Task: estimate the DFT (r2SCAN) result for a tantalum-on-tungsten substitution in tetragonal tungsten monoboride (Ta doping level: 5%).
Answer: density of states within about 0.4 eV of the Fermi energy 0.293 states/eV per atom

Task: estimate the DFT (PBE) result for a zirconium-on-niobium substitution (site 2 of 4) in Nb3Sb4Ta in Cm, monoclinic (1-in-12 replacement).
Answer: lattice parameter a 7.531 angstrom, b-axis length 7.447 angstrom, unit cell dimension c 12.91 angstrom, mean distance between the dopant and its 6 nearest neighbours 2.868 angstrom and volumetric strain based on volume per atom 0.781 %

Task: estimate the PBE+D3 result for a neutral missing zinc atom in InGaZnO4 (IGZO) in R3m, rhombohedral (28-atom simulation cell, with respect to the elemental phases) (remark: doubtful: it includes the strain energy of another functional's geometry).
Answer: E_f 6.1 eV

Task: estimate the DFT (LDA) result for Al2GaNb3N8 in Pm (remark: doubtful: it includes the strain energy of another functional's geometry).
Answer: formation enthalpy -1.1 eV per atom